Relaxed structures from a DFT study of Ga on Si's site near the interface of Si3N4 on the polar faces of GaN

They can include metastable forms and reference structures, such as a clean host or a free molecule. Learned potentials proposed many of the starting structures, and made any amorphous part.

A periodic cell (Ga151H42N292Si99, charge -1), relaxed in HSE06:
584
Lattice="11.0371 11.4701 0 -11.9201 11.4701 0 -0.2932 -0.2245 23.9293" pbc="T T T"
H -4.235 10.305 0.026
H 7.2 10.336 0.039
N -1.765 12.709 0.443
N 9.724 12.704 0.474
N -0.432 18.106 0.531
N 0.016 6.614 0.565
N -2.305 4.403 0.697
N -2.761 15.883 0.671
N -5.797 16.466 0.749
N 2.164 8.864 0.842
N -0.94 9.638 0.79
N -7.174 11.077 0.79
N 4.314 11.126 0.825
N -4.934 13.438 0.823
N 6.552 13.45 0.839
N 0.302 15.051 0.837
N 5.685 16.465 0.768
N 1.719 20.329 0.841
N -1.388 21.11 0.795
N 0.754 3.557 0.857
N 3.047 5.774 0.891
N -3.177 7.362 0.937
N -6.217 8.08 0.907
N 5.255 8.093 0.891
N -10.234 11.899 0.878
N 1.242 11.914 0.868
N -8.088 14.175 0.855
N 3.385 14.211 0.851
N 2.604 17.256 0.89
N -3.625 18.838 0.929
N -4.063 10.405 1.014
N 7.409 10.417 1.023
Ga -3.188 13.977 1.245
Ga -2.248 10.977 1.314
Ga 9.224 10.975 1.323
Ga 8.3 13.972 1.265
Ga -1.798 19.316 1.349
Ga 0.402 1.674 1.382
Ga -0.536 4.869 1.427
Ga 4.746 6.274 1.404
Ga 1.775 7.034 1.364
Ga -1.347 7.842 1.356
Ga 0.84 10.19 1.393
Ga -0.047 13.162 1.357
Ga -6.235 14.654 1.4
Ga 5.243 14.657 1.413
Ga -0.994 16.355 1.406
Ga -4.087 17.044 1.448
Ga 4.303 17.736 1.422
Ga 1.321 18.503 1.361
Ga 0.391 21.65 1.4
Ga 2.576 4.08 1.47
Ga -3.637 5.566 1.463
Ga -7.568 9.332 1.506
Ga 3.914 9.358 1.491
Ga -5.393 11.742 1.453
Ga 6.09 11.758 1.478
Ga -8.543 12.363 1.467
Ga 2.93 12.395 1.463
Ga 2.123 15.566 1.473
Ga -4.483 8.619 1.566
Ga 6.991 8.627 1.555
N -2.681 2.508 3.284
N -0.515 4.832 3.348
N -1.375 7.85 3.318
N -2.261 10.941 3.298
N 9.218 10.939 3.306
N -0.093 13.219 3.339
N -3.126 13.979 3.269
N -0.963 16.308 3.332
N -1.818 19.319 3.314
N 0.355 1.74 3.355
N 2.567 4 3.413
N -3.606 5.553 3.385
N 4.814 6.322 3.38
N 1.688 7.094 3.353
N -7.573 9.363 3.423
N 3.908 9.371 3.415
N 0.812 10.128 3.367
N -5.388 11.666 3.407
N 6.093 11.674 3.426
N -8.443 12.415 3.416
N 3.029 12.429 3.415
N -6.269 14.736 3.366
N 5.208 14.739 3.377
N 2.119 15.478 3.415
N -4.05 17.023 3.373
N 4.369 17.791 3.393
N 1.241 18.563 3.353
N 0.37 21.591 3.373
N -4.478 8.616 3.471
N 6.999 8.617 3.463
Ga 0.801 3.51 4.002
Ga -2.27 4.271 3.988
Ga 3.023 5.809 3.971
Ga -0.054 6.603 4.016
Ga -3.129 7.338 4.02
Ga 2.121 8.865 4.018
Ga -0.95 9.651 3.976
Ga -4.022 10.43 4.01
Ga 7.455 10.429 4.011
Ga -10.238 11.919 3.991
Ga 1.236 11.928 3.984
Ga -1.832 12.711 3.991
Ga 9.647 12.707 3.999
Ga -4.91 13.47 3.951
Ga 6.569 13.476 3.964
Ga -8.018 14.205 4.027
Ga 3.455 14.213 4.032
Ga 0.352 14.986 3.997
Ga -2.715 15.741 3.977
Ga -5.82 16.504 4.013
Ga 5.658 16.505 4.025
Ga 2.576 17.282 3.982
Ga -0.501 18.072 4.016
Ga -3.573 18.807 4.011
Ga 1.676 20.33 4.027
Ga -1.394 21.117 3.98
Ga -6.251 8.085 4.065
Ga 5.227 8.088 4.052
Ga -7.133 11.155 4.063
Ga 4.34 11.165 4.058
N -2.265 4.276 5.938
N 3.024 5.803 5.94
N -0.95 9.648 5.936
N -4.91 13.456 5.928
N 6.566 13.462 5.936
N -2.704 15.743 5.931
N 2.58 17.276 5.949
N -1.391 21.114 5.939
N -1.386 1.222 5.962
N 0.81 3.509 5.955
N -5.363 5.035 5.967
N -0.066 6.582 5.962
N -3.136 7.345 5.961
N -6.25 8.095 5.998
N 5.23 8.094 5.987
N -9.347 8.872 5.975
N 2.131 8.875 5.967
N -4.022 10.414 5.963
N 7.457 10.413 5.961
N -7.131 11.156 6.005
N 4.344 11.162 6.001
N -10.229 11.924 5.965
N 1.246 11.929 5.959
N -1.827 12.692 5.957
N -8.014 14.21 5.978
N 3.46 14.217 5.983
N 0.366 14.981 5.955
N -5.801 16.5 5.955
N -0.507 18.05 5.964
N -3.574 18.811 5.954
Ga 0.382 1.729 6.621
Ga -2.715 2.493 6.586
Ga 2.579 4.021 6.592
Ga -0.499 4.787 6.587
Ga -3.594 5.554 6.567
Ga 4.787 6.296 6.588
Ga 1.715 7.083 6.584
Ga -1.375 7.879 6.599
Ga -4.473 8.626 6.582
Ga 7.009 8.623 6.57
Ga -7.583 9.369 6.618
Ga 3.897 9.371 6.603
Ga -10.669 10.148 6.621
Ga 0.81 10.151 6.614
Ga -2.26 10.911 6.613
Ga 9.218 10.909 6.612
Ga -5.357 11.679 6.601
Ga 6.122 11.68 6.594
Ga -8.47 12.433 6.621
Ga 3.004 12.437 6.618
Ga -0.061 13.201 6.622
Ga -3.156 13.962 6.585
Ga -6.243 14.712 6.588
Ga 5.232 14.716 6.594
Ga 2.134 15.495 6.6
Ga -0.941 16.257 6.592
Ga -4.034 17.021 6.561
Ga 4.341 17.77 6.603
Ga 1.27 18.553 6.597
Ga -1.816 19.345 6.602
N -2.715 2.497 8.537
N 2.581 4.011 8.55
N -0.486 4.786 8.535
N -3.597 5.566 8.503
N 4.796 6.28 8.532
N 1.72 7.081 8.526
N -1.369 7.904 8.546
N -4.479 8.627 8.526
N 7.011 8.623 8.511
N 3.901 9.354 8.54
N -3.154 13.963 8.539
N -6.246 14.703 8.54
N 5.229 14.708 8.544
N -0.924 16.255 8.545
N -4.033 17.029 8.498
N 1.28 18.555 8.538
N 0.393 1.724 8.59
N -6.688 6.288 8.55
N -7.583 9.354 8.557
N -10.659 10.142 8.59
N 0.821 10.143 8.583
N -2.259 10.904 8.575
N 9.221 10.905 8.57
N -5.366 11.662 8.564
N 6.116 11.664 8.555
N -8.468 12.431 8.575
N 3.009 12.435 8.572
N -0.047 13.193 8.596
N 2.139 15.487 8.559
N -1.804 19.369 8.551
Ga -2.271 4.301 9.126
Ga -0.055 6.596 9.123
Ga -3.141 7.354 9.123
Ga -6.241 8.08 9.146
Ga 5.247 8.075 9.116
Ga -2.709 15.766 9.133
Ga -0.49 18.064 9.142
Ga -3.578 18.817 9.12
Ga -1.388 1.225 9.187
Ga 0.835 3.511 9.231
Ga -5.347 5.017 9.16
Ga 3.022 5.793 9.182
Ga -9.342 8.856 9.224
Ga 2.142 8.854 9.205
Ga -4.03 10.396 9.196
Ga 7.45 10.393 9.185
Ga -7.153 11.138 9.182
Ga 4.328 11.14 9.163
Ga -1.826 12.693 9.196
Ga -4.92 13.446 9.188
Ga 6.557 13.449 9.184
Ga -8.017 14.215 9.209
Ga 3.46 14.218 9.215
Ga 0.397 14.979 9.243
Ga -5.783 16.483 9.153
Ga 2.576 17.267 9.203
Ga -0.923 9.674 9.287
Ga -10.209 11.907 9.274
Ga 1.273 11.904 9.279
Ga -1.369 21.144 9.285
N -2.278 4.34 11.049
N -0.069 6.624 11.037
N -3.13 7.376 11.037
N 5.274 8.034 11.04
N -3.559 18.831 11.032
N -1.41 1.24 11.123
N -5.331 4.983 11.11
N 3.018 5.789 11.123
N -6.227 8.043 11.082
N -7.188 11.087 11.118
N 4.297 11.09 11.095
N -1.842 12.7 11.136
N 6.561 13.433 11.149
N -2.709 15.8 11.058
N -5.764 16.446 11.105
N 2.571 17.267 11.149
N -0.489 18.092 11.061
N 0.826 3.521 11.225
N -9.327 8.828 11.181
N 2.166 8.817 11.156
N -4.041 10.393 11.167
N 7.441 10.386 11.153
N -10.199 11.888 11.246
N -4.914 13.428 11.157
N -8.015 14.219 11.162
N 3.464 14.221 11.168
N 0.398 14.986 11.239
N -0.906 9.731 11.32
N 1.29 11.878 11.255
N -1.359 21.204 11.316
Ga -2.695 2.562 11.69
Ga -0.517 4.862 11.653
Ga -3.602 5.623 11.717
Ga -6.675 6.247 11.711
Ga 4.812 6.254 11.687
Ga -1.381 7.889 11.735
Ga -4.474 8.583 11.71
Ga 7.015 8.572 11.698
Ga 3.963 9.273 11.704
Ga -5.437 11.628 11.727
Ga 6.048 11.626 11.703
Ga -3.129 14.023 11.701
Ga -0.946 16.326 11.66
Ga -4.034 17.083 11.729
Ga -1.817 19.355 11.732
Ga 0.359 1.701 11.832
Ga 1.669 7.031 11.765
Ga -7.542 9.277 11.752
Ga -0.071 13.164 11.847
Ga -6.246 14.68 11.763
Ga 5.232 14.685 11.771
Ga 1.242 18.517 11.821
Ga 2.602 4.041 11.9
Ga -2.334 10.988 11.869
Ga 9.139 10.999 11.861
Ga -8.432 12.426 11.863
Ga 3.06 12.421 11.856
Ga 2.174 15.514 11.925
Ga -10.543 10.102 12.01
Ga 0.962 10.082 12.015
H 0.225 1.476 13.373
H -8.236 12.569 13.439
H 3.29 12.566 13.432
H -0.193 12.957 13.391
N -2.501 2.953 13.537
N 5.699 11.505 13.538
N -2.926 14.393 13.55
N -0.683 5.198 13.586
N -3.392 5.774 13.633
N -6.458 6.094 13.607
N 5.019 6.095 13.577
N -1.482 7.81 13.63
N 7.016 8.249 13.577
N -4.492 8.275 13.599
N 4.127 8.687 13.648
N -5.798 11.508 13.565
N -1.095 16.647 13.598
N -3.807 17.218 13.648
N -1.904 19.262 13.623
N 1.388 7.085 13.675
N -7.415 8.676 13.744
N 0.969 18.599 13.742
N 2.928 4.232 13.778
N 2.516 15.743 13.802
N -2.869 11.442 13.945
N 8.624 11.481 13.912
N -6.34 14.597 13.884
N 5.149 14.609 13.869
H -0.023 4.526 14.007
N 1.644 9.742 13.955
N -9.902 9.819 13.963
H -0.43 15.98 14.015
Si -2.317 4.574 14.073
H -7.208 9.609 14.129
H 4.284 9.621 14.052
H -5.378 14.881 14.101
H 6.117 14.875 14.083
Si -2.734 16.014 14.089
Si -3.074 7.414 14.161
Si -5.979 7.603 14.198
Si 5.528 7.6 14.205
Si -3.496 18.872 14.158
Si -0.217 6.83 14.269
Si -7.39 16.102 14.306
Si -0.646 18.289 14.271
H 0.401 2.606 14.442
Si 2.477 8.227 14.354
Si 4.115 16.114 14.364
H -2.136 10.933 14.489
H 9.356 10.988 14.473
H 0.05 14.076 14.473
Si 1.945 19.809 14.485
Si -4.499 11.181 14.625
Si 7.003 11.2 14.595
Si -6.256 12.831 14.621
Si 5.214 12.828 14.582
Si -3.028 13.163 14.722
Si 8.433 13.194 14.703
N 0.518 3.357 15.121
N 0.143 14.824 15.161
Si 2.132 3.871 15.255
Si 0.981 10.469 15.295
Si -10.547 10.616 15.264
N -4.61 12.847 15.297
N 6.857 12.864 15.27
Si 1.749 15.369 15.276
N 1.151 12.164 15.542
N -10.35 12.291 15.531
N -2.283 4.315 15.737
N -0.748 10.564 15.677
N -2.686 15.732 15.749
N -1.214 22.14 15.677
N 3.107 7.593 15.848
N 2.933 14.202 15.849
N -3.406 19.35 15.849
N -1.372 1.822 15.922
N -5.783 7.647 15.907
N 5.778 7.691 15.913
N -3.012 7.863 15.867
N -4.893 10.179 15.924
N 6.684 10.217 15.915
N -7.237 11.985 15.917
N 4.284 11.98 15.894
N -1.754 13.243 15.91
N -8.594 14.286 15.941
N 4.59 4.949 16.006
N -0.408 6.793 16.024
N -0.827 18.236 16.017
N 4.256 16.299 16.095
Si -0.876 3.45 16.168
N -8.674 8.035 16.172
Si -1.268 14.876 16.18
Si -0.064 0.82 16.292
N 1.829 5.197 16.348
Si -0.485 12.181 16.277
Si 2.627 12.631 16.285
Si -8.862 12.695 16.319
H -2.448 5.097 16.355
Si -4.444 8.595 16.442
H -2.856 16.506 16.378
N 1.505 16.713 16.403
Si 3.283 6.008 16.542
Si 7.102 8.629 16.457
Si -1.68 7.59 16.925
Si -7.102 7.926 16.899
Si 4.444 8.013 16.907
N 1.318 9.766 16.86
N -10.174 10.032 16.898
Si -6.206 10.877 16.913
Si 5.372 10.921 16.885
Si -2.1 19.046 16.904
Si 4.088 14.809 16.99
H 5.976 13.543 17.101
H -5.615 13.669 17.077
Si -7.51 15.025 17.055
Si 0.444 5.738 17.186
Si 2.995 16.859 17.21
Si 0.045 17.203 17.157
Si -0.297 10.095 17.3
Si -0.789 21.677 17.299
N 4.352 9.623 17.405
N -7.233 9.582 17.507
N -0.441 4.195 17.617
Si -8.962 9.161 17.602
N -0.846 15.672 17.609
N 5.238 13.836 17.742
N -6.337 13.945 17.743
H -4.678 6.077 17.846
H -5.137 17.533 17.835
N 2.177 12.796 17.941
N -1.588 20.38 17.932
N -0.105 0.33 18.008
N 3.954 6.686 18.004
N -1.198 8.904 17.996
N -0.513 11.713 18.011
N -9.31 12.83 17.961
N -2.084 6.418 18.098
Ga 2.621 9.454 18.086
N -2.546 17.9 18.091
N 3.616 18.168 18.101
N -4.405 8.791 18.152
N 7.128 8.812 18.164
N -5.102 11.619 18.161
N 6.433 11.627 18.187
N 3.048 15.465 18.207
N 3.419 4.088 18.35
H -9.906 12.106 18.333
H 1.478 12.138 18.267
N 0.606 6.743 18.615
H -3.158 13.576 18.594
N 0.139 18.199 18.592
H 8.277 13.564 18.725
Si -3.559 5.989 18.8
Si -4.039 17.506 18.814
Si -4.12 10.388 18.878
Si 7.41 10.387 18.892
Si 2.229 14.188 18.949
Si -1.464 3.878 19.044
Si -9.257 14.178 19.005
Si -1.885 15.362 19.028
N -1.837 2.195 19.135
Si -6.064 12.759 19.132
N -2.257 13.667 19.053
Si 5.456 12.746 19.171
N -3.168 4.41 19.321
Si 3.938 5.474 19.304
N -9.372 8.831 19.33
N -3.593 15.909 19.317
Si -1.083 0.69 19.429
Si -0.909 6.51 19.384
Si -1.534 12.149 19.396
Si -1.384 17.978 19.379
N -2.507 10.691 19.498
N 9.032 10.689 19.476
Si -1.814 20.762 19.628
Si -4.971 8.133 19.714
Si 6.392 8.216 19.747
N 1.991 8.836 19.702
Si -1.367 9.308 19.712
Si 3.826 17.75 19.824
N -6.962 11.374 19.942
Si 1.142 18.723 19.93
N 1.262 2.963 19.996
Si 1.616 7.204 20.046
N 4.505 11.43 19.961
N 0.836 14.496 19.952
N -0.606 4.952 20.079
N -6.533 16.203 20.096
N -1.02 16.437 20.071
N -3.981 6.862 20.248
N 4.797 8.225 20.2
N -8.108 13.707 20.168
N 3.327 13.775 20.168
N 4.968 16.378 20.185
N -4.509 18.376 20.249
N 2.445 5.686 20.252
N -1.575 7.758 20.343
N -6.58 7.928 20.262
N -4.838 9.763 20.315
N 6.73 9.851 20.342
N 2.111 17.329 20.266
N -2.065 19.243 20.31
Si -4.397 4.046 20.44
N -5.477 13.852 20.394
N 5.925 13.954 20.384
Si -4.84 15.472 20.387
N -9.796 11.755 20.527
Si 1.043 4.591 20.614
Si -9.769 10.034 20.58
N 1.665 11.779 20.567
Si 0.657 16.121 20.602
N -0.471 21.331 20.595
Si -6.696 9.731 20.796
Si 4.8 9.807 20.834
N -0.129 9.901 20.826
Si -8.163 12.138 20.823
Si 3.304 12.202 20.845
Si -6.979 14.701 20.827
Si 4.426 14.841 20.776
Si 1.64 10.065 20.855
Si 1.124 1.561 21.088
N -0.955 12.451 21.126
Si 0.675 13.088 21.063
H -0.832 22.139 21.115
N -0.487 0.912 21.169
H -0.509 10.746 21.256
Si -2.789 7.361 21.48
N 0.224 18.825 21.534
Si -3.29 18.865 21.456
H -0.319 19.686 21.477
N 0.683 7.294 21.623
H 0.164 8.171 21.565
N -8.338 9.871 21.67
N 3.12 9.984 21.84
Si -4.219 10.086 21.917
Si 7.281 10.124 21.935
N -4.587 15.762 22.137
N -4.13 4.299 22.179
N -3.556 11.74 22.162
N 7.947 11.773 22.183
N 0.725 4.785 22.332
N -3.291 8.732 22.325
N 0.302 16.307 22.312
N -2.414 17.502 22.349
N -1.958 6.01 22.387
N 8.194 8.751 22.361
N -5.95 10.131 22.402
N 5.563 10.242 22.435
H -4.37 12.295 22.441
N 4.051 15.15 22.428
Si -1.668 1.252 22.525
N -1.374 3.014 22.549
H 5.431 6.093 22.499
H 7.139 12.308 22.515
N -7.858 12.374 22.495
N 3.658 12.47 22.505
Si -2.13 12.739 22.495
N 1.217 13.798 22.546
N -1.824 14.512 22.529
N -7.38 15.043 22.451
N 1.668 2.272 22.569
H -5.969 6.145 22.575
Si -0.649 17.707 22.627
Si -0.195 6.194 22.675
Si -2.526 4.382 22.848
Si -2.984 15.872 22.815
Si -6.15 16.192 22.923
Si 5.339 16.21 22.944
Si -7.425 10.801 22.969
Si 4.081 10.892 23.007
Si -0.086 14.835 23.043
Si 0.363 3.321 23.066
Si -8.504 13.844 23.065
Si 2.973 13.914 23.056
H -1.294 9.395 23.7
H -1.76 20.867 23.706
H -6.47 7.911 23.819
H 4.997 7.925 23.802
H 1.942 8.648 23.753
H -3.96 18.791 23.849
H 1.483 20.11 23.751
H -3.52 7.294 23.857
